{"formula": "α-quartz GeO2(0001)", "sg": "P3_121, No. 152", "case": "9.6 Å thick film", "xc": "r2SCAN meta-GGA", "ionization potential [eV]": 8.7}
{"formula": "wurtzite GaSb(10-10)", "sg": "P6_3mc, No. 186", "case": "7.5 Å thick film", "xc": "DFT-LDA", "ionization potential [eV]": 4.7, "expt.": "GaSb (F-43m): ionisation energy 4.76 eV"}
{"formula": "hexagonal antiperovskite Ba3NSb(11-20)", "sg": "P6_3/mmc, No. 194", "case": "15.2 Å thick film", "xc": "HSE06 hybrid DFT", "ionization potential [eV]": 2.3}
{"formula": "Janus SnSSe", "case": "two-dimensional crystal, 3 layers thick", "xc": "DFT-LDA", "remark": "doubtful", "ionization potential [eV]": 5.9}
{"formula": "cesium potassium bromide CsKBr2", "case": "slab cut parallel to the (11-20) plane, ≈7-Å-thick layer", "xc": "DFT (PBE)", "ionization potential [eV]": 5.4}
{"formula": "hafnium titanium oxide HfTiO4", "sg": "C2/m, No. 12", "case": "(100)-oriented surface, 18.3 Å thick film", "xc": "r²SCAN+D3(BJ)-ATM", "ionization potential [eV]": 6.0}
{"formula": "AsPS3", "sg": "P21/c", "case": "sheet, 2 layers", "xc": "PBE+D3(BJ)", "ionization potential [eV]": 5.7}
{"formula": "InAs", "case": "(110) film, about 9 Å thick", "xc": "PBE+D3(BJ)", "ionization potential [eV]": 4.9}
{"formula": "half-Heusler LiCdAs(110)", "case": "8.9 Å thick film", "xc": "HSE06 hybrid DFT", "ionization potential [eV]": 4.6}
{"formula": "intermetallic Ba2Sn(010)", "sg": "Pnma, No. 62", "case": "11.4 Å thick film", "xc": "DFT (PBE)", "ionization potential [eV]": 2.4}
{"formula": "Ge5SSe2Te2(010)", "sg": "Cm, No. 8", "case": "8.0 Å thick film", "xc": "HSEsol", "ionization potential [eV]": 5.1}
{"formula": "2H-GaCuO2", "sg": "P63/mmc", "case": "(10-10) surface, 5.2 Å film", "xc": "DFT (PBE)", "ionization potential [eV]": 5.1}
{"formula": "Ca2Cl3Br(11-20)", "sg": "P-6m2, No. 187", "case": "9.4 Å thick film", "xc": "revPBE+D3(BJ)", "ionization potential [eV]": 6.0}
{"formula": "rubidium oxide RbO", "sg": "Immm, No. 71", "case": "(100)-oriented surface, 12.5 Å thick film", "xc": "r2SCAN meta-GGA", "ionization potential [eV]": 2.1}
{"formula": "hafnium zirconium oxide HfZrO4", "sg": "Pc, No. 7", "case": "(010)-oriented surface, 15.1 Å thick film", "xc": "BLYP", "ionization potential [eV]": 6.9}
{"formula": "Hf2ZrSSe5", "sg": "Cm", "case": "sheet, 2 layers", "xc": "rev-vdW-DF2", "ionization potential [eV]": 5.8}
{"formula": "BiSbS3", "sg": "Cm", "case": "sheet, 2 layers", "xc": "PBE+D3(BJ)", "ionization potential [eV]": 5.7}
{"formula": "B2NP(11-20)", "sg": "P3m1, No. 156", "case": "7.2 Å thick film", "xc": "revPBE", "ionization potential [eV]": 4.7}
{"formula": "InGaSeTe", "sg": "R3m, No. 160", "case": "two-dimensional crystal, 2 layers thick", "xc": "PBE+D3(BJ)", "remark": "doubtful", "ionization potential [eV]": 4.8}
{"formula": "YNbO4", "sg": "P2/c", "case": "(001) surface, 10.5 Å film", "xc": "DFT (PBEsol)", "ionization potential [eV]": 7.2}
{"formula": "Si3GeSn2(100)", "sg": "I-4m2, No. 119", "case": "hydrogen-terminated film, 8.3 Å thick", "xc": "PBE0@PBE", "ionization potential [eV]": 5.2}
{"formula": "scandium aluminum nitride Sc2AlN3", "sg": "I4/mmm, No. 139", "case": "(110)-oriented surface, 6.6 Å thick film", "xc": "rev-vdW-DF2", "ionization potential [eV]": 3.9}
{"formula": "MgF2", "case": "(100) film, about 9 Å thick", "xc": "HSE06@PBE", "ionization potential [eV]": 11.4}
{"formula": "diamond-cubic Ge(110)", "sg": "Fd-3m, No. 227", "case": "hydrogen-terminated film, 10.2 Å thick", "xc": "r2SCAN meta-GGA", "ionization potential [eV]": 4.5}
{"formula": "indium gallium telluride InGaTe2", "sg": "Pm, No. 6", "case": "two-dimensional crystal, 2 layers thick", "xc": "PBE+D3(BJ)", "remark": "doubtful", "ionization potential [eV]": 5.0}
{"formula": "zirconium titanium oxide ZrTiO4", "sg": "I-4m2, No. 119", "case": "(100)-oriented surface, 9.7 Å thick film", "xc": "HSE06 hybrid DFT", "ionization potential [eV]": 7.4}
{"formula": "GeSe", "case": "two-dimensional crystal", "xc": "r2SCAN meta-GGA", "ionization potential [eV]": 4.3}
{"formula": "chalcopyrite CdGeAs2(110)", "sg": "I-42d, No. 122", "case": "6.3 Å thick film", "xc": "DFT (PBEsol)", "ionization potential [eV]": 5.1}
{"formula": "BiSbSTe2", "sg": "R3m, No. 160", "case": "two-dimensional crystal, 2 layers thick", "xc": "DFT-LDA", "remark": "doubtful", "ionization potential [eV]": 5.2}
{"formula": "Al5In3Ga4Te2Se10", "case": "two-dimensional crystal", "xc": "DFT (PBEsol)", "remark": "doubtful", "ionization potential [eV]": 5.6}
{"formula": "WMoTe4", "sg": "C2/m", "case": "sheet, 1 layer", "xc": "RPBE", "ionization potential [eV]": 4.7}
{"formula": "PbCl2-type ThS2(001)", "case": "4.3 Å thick film", "xc": "DFT (PBEsol)", "ionization potential [eV]": 6.8}